Computed values

Q: What does r²SCAN+U give for Ba3NiTa2O9 in P-3m1 (at 300 K)?
A: The upper cut-off frequency enclosing 50% of the integrated spectral thermal conductivity κ(ω) for 100 nm grains is 101 cm^-1 and the upper cut-off frequency enclosing 90% of the integrated spectral thermal conductivity κ(ω) for 100 nm grains is 334 cm^-1.

Q: What does r²SCAN+rVV10 give for Ba₂Cu₂ThSe₅ in C2/m, #12 (absolute temperature 300 K)?
A: The upper cut-off frequency enclosing 50% of the integrated spectral thermal conductivity κ(ω) for 100 nm grains is 41 cm^-1 and the upper cut-off frequency enclosing 90% of the integrated spectral thermal conductivity κ(ω) for 100 nm grains is 78 cm^-1.

Task: estimate the r²SCAN+rVV10 result for K4MgBr6 in R-3c (at 300 K).
Answer: upper cut-off frequency enclosing 50% of the integrated spectral thermal conductivity κ(ω) for 100 nm grains 31 cm^-1 and upper cut-off frequency enclosing 90% of the integrated spectral thermal conductivity κ(ω) for 100 nm grains 85 cm^-1

Q: What does r²SCAN+U give for CaCrO(AsO4) in C2/c (at 300 K)?
A: The upper cut-off frequency enclosing 50% of the integrated spectral thermal conductivity κ(ω) for 100 nm grains is 93 cm^-1 and the upper cut-off frequency enclosing 90% of the integrated spectral thermal conductivity κ(ω) for 100 nm grains is 350 cm^-1.

Task: estimate the r2SCAN meta-GGA result for Ca3MoN4 in Pmn21 (at 300 K).
Answer: upper cut-off frequency enclosing 50% of the integrated spectral thermal conductivity κ(ω) for 100 nm grains 90 cm^-1 and upper cut-off frequency enclosing 90% of the integrated spectral thermal conductivity κ(ω) for 100 nm grains 195 cm^-1

Q: What does r2SCAN meta-GGA give for Ti(SeO₃)₂ in P2₁/c, #14 (absolute temperature 300 K)?
A: The upper cut-off frequency enclosing 50% of the integrated spectral thermal conductivity κ(ω) for 100 nm grains is 83 cm^-1 and the upper cut-off frequency enclosing 90% of the integrated spectral thermal conductivity κ(ω) for 100 nm grains is 364 cm^-1.

Q: What does r²SCAN+U give for CoGaCrO₄ in P4₁22, #91 (absolute temperature 300 K)?
A: The upper cut-off frequency enclosing 50% of the integrated spectral thermal conductivity κ(ω) for 100 nm grains is 97 cm^-1 and the upper cut-off frequency enclosing 90% of the integrated spectral thermal conductivity κ(ω) for 100 nm grains is 210 cm^-1.

Task: estimate the r2SCAN meta-GGA result for Ag₂InGaO₄ in P-3m1, #164 (absolute temperature 600 K).
Answer: upper cut-off frequency enclosing 50% of the integrated spectral thermal conductivity κ(ω) for 100 nm grains 101 cm^-1 and upper cut-off frequency enclosing 90% of the integrated spectral thermal conductivity κ(ω) for 100 nm grains 245 cm^-1

Task: estimate the r2SCAN meta-GGA result for Y₆CrSi₂S₁₄ in P1, #1 (absolute temperature 600 K).
Answer: upper cut-off frequency enclosing 50% of the integrated spectral thermal conductivity κ(ω) for 100 nm grains 46 cm^-1 and upper cut-off frequency enclosing 90% of the integrated spectral thermal conductivity κ(ω) for 100 nm grains 117 cm^-1

Task: estimate the r²SCAN+rVV10 result for Cs₃In₂Cl₉ in R-3c, #167 (absolute temperature 300 K).
Answer: upper cut-off frequency enclosing 50% of the integrated spectral thermal conductivity κ(ω) for 100 nm grains 28 cm^-1 and upper cut-off frequency enclosing 90% of the integrated spectral thermal conductivity κ(ω) for 100 nm grains 73 cm^-1

Q: What does r²SCAN+rVV10 give for indium monoselenide in Pnnm, #58 (absolute temperature 600 K)?
A: The upper cut-off frequency enclosing 50% of the integrated spectral thermal conductivity κ(ω) for 100 nm grains is 39 cm^-1 and the upper cut-off frequency enclosing 90% of the integrated spectral thermal conductivity κ(ω) for 100 nm grains is 89 cm^-1.

Q: What does r2SCAN meta-GGA give for ytterbium oxysulfide in P-3m1, #164 (absolute temperature 300 K)?
A: The upper cut-off frequency enclosing 50% of the integrated spectral thermal conductivity κ(ω) for 100 nm grains is 84 cm^-1 and the upper cut-off frequency enclosing 90% of the integrated spectral thermal conductivity κ(ω) for 100 nm grains is 161 cm^-1.